First-principles data

1. the reaction Al(Me-amd)Cl* → Al(Me-amd)* + Cl* on Al/Cu-terminated θ-CuAl2(101), Me-amd: N,N'-dimethylacetamidinate: rev-vdW-DF2 TS Al···Cl distance (bond cleavage) 3.09 Å, imaginary frequency of the transition state (magnitude, rigid slab) 59 cm-1, q_ads(TS), net Bader charge 0.16 e, ΔZPE‡ (forward) -0.02 eV
2. AlCl3* dissociation to AlCl2* and Cl* on the Al/Co-terminated CoAl(110) surface at a preadsorbed PF3 coverage of 3.3 nm⁻², slab area 0.91 × 10⁻¹⁴ cm² per cell: rev-vdW-DF2 (remark: further bonds break past the saddle) TS Al···Cl distance (bond cleavage) 2.83 Å, imaginary frequency of the transition state (magnitude, rigid slab) 114 cm-1, q_ads(TS), net Bader charge -0.38 e, ΔZPE‡ (forward) -0.02 eV